HfO₂ (Pca2₁, orthorhombic), Ta_Hf-Y_Hf pair, charge +1, spin 1/2, about C1 symmetry, nucleus: Hf with 7 O at 2.08 to 2.25 Å, 2.11 Å from the atom with the most spin
functional: HSE06 hybrid DFT
remark: the electron may be partly the host's own; the isotropic part lacks core polarization
¹⁷⁷Hf isotropic hyperfine parameter a_iso: -19.1 MHz
dipolar ¹⁷⁷Hf hyperfine coupling constant T (A∥ = a_iso + 2T): -0.64 MHz